1. TlAlI4 [Pmn21]: HSEsol calculated minimum direct band gap 4.06 eV, theoretical density 4.69 g/cm^3, decomposition energy (negative if stable) 26 meV atom⁻¹